Computed values

| Formula | Space group | Functional | Theoretical bandgap energy [eV] |
|---|---|---|---|
| V₂Nb₂B₃ | C2/m | DFT-PBEsol | 0.0 |